First-principles data

compound	space group	theory	remark	result
Li3Al2GaO6	C2/m	PBE	-	mean distance from Al to its 6 nearest neighbours 1.939 Å; mean distance from Ga to its 6 nearest neighbours 2.008 Å
orthorhombic ordered Sc₀.₂₅In₀.₅Al₀.₁₂₅Ga₀.₁₂₅N	Amm2	PBE	doubtful: the cells may differ in a second way, such as a distortion that only some of them made, so their differences needn't come from the stated change	mean distance from Al to its 6 nearest neighbours 2.192 Å
Sc6Al3InN10	Amm2	r²SCAN	-	mean distance from Al to its 6 nearest neighbours 2.174 Å
monoclinic ordered Na₂NiAl₀.₅Ga₀.₅F₇	C2/m	PBEsol	not the ground state	mean distance from Al to its 6 nearest neighbours 1.816 Å
Zr4MnAl7	Amm2	PBEsol	-	mean distance from Al to its 6 nearest neighbours 2.645 Å
monoclinic ordered Sc₀.₆Al₀.₄N	C2/m	r²SCAN	-	mean distance from Al to its 6 nearest neighbours 2.115 Å
orthorhombic YScAlN₃	Pmmm	PBE	-	mean distance from Al to its 6 nearest neighbours 2.210 Å
Al5In3O12	P1	PBEsol	-	mean distance from Al to its 6 nearest neighbours 1.944 Å
orthorhombic YSc₃AlInN₆	Pmm2	PBEsol	-	mean distance from Al to its 6 nearest neighbours 2.220 Å
MgCdAl2Ga2O8	Imm2	PBEsol	-	mean distance from Al to its 6 nearest neighbours 1.940 Å
orthorhombic ordered YSc₁.₅AlIn₀.₅N₄	Pmm2	PBE	-	mean distance from Al to its 6 nearest neighbours 2.208 Å
ScAlN2	C2/m	LDA	-	mean distance from Al to its 6 nearest neighbours 2.076 Å
Sc3AlInN5	Imm2	LDA	-	mean distance from Al to its 6 nearest neighbours 2.132 Å
monoclinic ordered Al₀.₇₅In₀.₂₅N	C2/m	PBE	-	mean distance from Al to its 6 nearest neighbours 2.096 Å
monoclinic ordered AlTa₀.₅Nb₀.₅O₄	P2	PBEsol	-	mean distance from Al to its 6 nearest neighbours 1.915 Å
monoclinic AlSc₂N₃	C2/m	PBE	-	mean distance from Al to its 6 nearest neighbours 2.160 Å
orthorhombic AlCdZr₂Ni₄In₂	Amm2	PBEsol	-	mean distance from Al to its 6 nearest neighbours 2.542 Å
Y2ScAl3N6	Pmmm	PBE	-	mean distance from Al to its 6 nearest neighbours 2.261 Å